{"formula": "Si", "sg": "Fd-3m", "case": "perfect screw dislocation, Burgers vector 1/2⟨110⟩, line along ⟨110⟩, core structure: shuffle set, in the middle of a six-membered ring, dipole array with cores 19 Å apart", "xc": "r2SCAN meta-GGA", "remark": "not checked against measurements", "shortest Si-Si bond length at the dislocation core [Å]": 2.28, "max. Si-Si bond length (dislocation core) [Å]": 2.54}